Crystal  System  Method  Remark  Ec − ε(0/−2) [eV]  Ec − ε(0/−1) [eV]  Ec − ε(−1/−2) [eV]
molecular O2 interstitial defect in a-InGaZnO4 cooled at a rate of 3 K ps⁻¹  site: beside a void, form at q = 0: triplet O2, metal bonds: none on either O  HSE06  a learned potential made the glass; not checked against measurements, and a related check on crystals missed; one site in one model  0.29  0.44  0.13